Calculated properties

rhombohedral manganese indium tin oxide MnIn2SnO6 (R3) (at 300 K) was studied in r²SCAN+U, where its lattice thermal conductivity within one 100 nm grain (a) equals 5.3 W/(m K), its lattice thermal conductivity within one 100 nm grain (b) equals 5.3 W/(m K) and its lattice thermal conductivity within one 100 nm grain (c) equals 4.9 W/(m K).
Within r²SCAN+U, tetragonal barium cobalt niobium oxide Ba2CoNbO6 (I4/mmm) (at 600 K) is found to have a lattice thermal conductivity within one 100 nm grain (a) of 2.0 W/(m K), a lattice thermal conductivity within one 100 nm grain (b) of 2.0 W/(m K) and a lattice thermal conductivity within one 100 nm grain (c) of 3.2 W/(m K).
Y2ZnO4 (C2/m) (at 300 K) was studied in r2SCAN meta-GGA, where its lattice thermal conductivity within one 100 nm grain (a) equals 1.8 W/(m K), its lattice thermal conductivity within one 100 nm grain (b) equals 1.7 W/(m K) and its lattice thermal conductivity within one 100 nm grain (c) equals 1.8 W/(m K).
monoclinic iron thorium sulfide FeTh2S5 (C2/c) (at 600 K) was studied in r2SCAN meta-GGA, where its lattice thermal conductivity within one 100 nm grain (a) equals 0.98 W/(m K), its lattice thermal conductivity within one 100 nm grain (b) equals 0.79 W/(m K) and its lattice thermal conductivity within one 100 nm grain (c) equals 1.0 W/(m K).
Within r²SCAN+U, orthorhombic scandium molybdenum oxide ScMoO4 (Pbcn) (at 600 K) is found to have a lattice thermal conductivity within one 100 nm grain (a) of 2.8 W/(m K), a lattice thermal conductivity within one 100 nm grain (b) of 3.3 W/(m K) and a lattice thermal conductivity within one 100 nm grain (c) of 3.1 W/(m K).
Within r2SCAN meta-GGA, rhombohedral strontium gadolinium oxide Sr3Gd4O9 (R3) (at 300 K) is found to have a lattice thermal conductivity within one 100 nm grain (a) of 1.7 W/(m K), a lattice thermal conductivity within one 100 nm grain (b) of 1.7 W/(m K) and a lattice thermal conductivity within one 100 nm grain (c) of 1.4 W/(m K).
hexagonal barium iron titanium oxide Ba3Fe2TiO9 (P6_3mc) (at 300 K) was studied in r²SCAN+U, where its lattice thermal conductivity within one 100 nm grain (a) equals 2.5 W/(m K), its lattice thermal conductivity within one 100 nm grain (b) equals 2.5 W/(m K) and its lattice thermal conductivity within one 100 nm grain (c) equals 2.7 W/(m K).
Within r2SCAN meta-GGA, tetragonal RuGa3 intermetallic (P4_2/mnm) (at 300 K) is found to have a lattice thermal conductivity within one 100 nm grain (a) of 3.6 W/(m K), a lattice thermal conductivity within one 100 nm grain (b) of 3.6 W/(m K) and a lattice thermal conductivity within one 100 nm grain (c) of 3.5 W/(m K).
Within r²SCAN+U, rhombohedral Ni3TeO6 (R3) (at 300 K) is found to have a lattice thermal conductivity within one 100 nm grain (a) of 7.3 W/(m K), a lattice thermal conductivity within one 100 nm grain (b) of 7.3 W/(m K) and a lattice thermal conductivity within one 100 nm grain (c) of 7.0 W/(m K).
Within r²SCAN+U, monoclinic ScV(PO4)2 (C2/m) (at 300 K) is found to have a lattice thermal conductivity within one 100 nm grain (a) of 6.2 W/(m K), a lattice thermal conductivity within one 100 nm grain (b) of 10 W/(m K) and a lattice thermal conductivity within one 100 nm grain (c) of 7.5 W/(m K).
Within r²SCAN+rVV10, orthorhombic CrSBr (Pmmn) (at 300 K) is found to have a lattice thermal conductivity within one 100 nm grain (a) of 13 W/(m K), a lattice thermal conductivity within one 100 nm grain (b) of 7.2 W/(m K) and a lattice thermal conductivity within one 100 nm grain (c) of 0.66 W/(m K).
Within r2SCAN meta-GGA, monoclinic Cu2HgSiTe2S2 (C2) (at 300 K) is found to have a lattice thermal conductivity within one 100 nm grain (a) of 0.69 W/(m K), a lattice thermal conductivity within one 100 nm grain (b) of 0.86 W/(m K) and a lattice thermal conductivity within one 100 nm grain (c) of 0.84 W/(m K).
Within r²SCAN+U, rhombohedral magnesium nickel tungsten oxide Mg2NiWO6 (R3) (at 300 K) is found to have a lattice thermal conductivity within one 100 nm grain (a) of 4.1 W/(m K), a lattice thermal conductivity within one 100 nm grain (b) of 4.1 W/(m K) and a lattice thermal conductivity within one 100 nm grain (c) of 3.9 W/(m K).
trigonal iron platinum oxide FePt2O6 (P-31m) (at 600 K) was studied in r2SCAN meta-GGA (remark: metallic, and in good metals electrons carry most of the heat; the lattice part leaves out scattering by electrons, so may be too high), where its lattice thermal conductivity within one 100 nm grain (a) equals 4.6 W/(m K), its lattice thermal conductivity within one 100 nm grain (b) equals 4.6 W/(m K) and its lattice thermal conductivity within one 100 nm grain (c) equals 2.6 W/(m K).
monoclinic silver nickel fluoride Ag2Ni3F8 (C2/m) (at 300 K) was studied in r²SCAN+U, where its lattice thermal conductivity within one 100 nm grain (a) equals 1.2 W/(m K), its lattice thermal conductivity within one 100 nm grain (b) equals 1.6 W/(m K) and its lattice thermal conductivity within one 100 nm grain (c) equals 1.9 W/(m K).
Within r2SCAN meta-GGA, Ba2SrUO6 (P21/c) (at 300 K) is found to have a lattice thermal conductivity within one 100 nm grain (a) of 1.4 W/(m K), a lattice thermal conductivity within one 100 nm grain (b) of 1.3 W/(m K) and a lattice thermal conductivity within one 100 nm grain (c) of 1.4 W/(m K).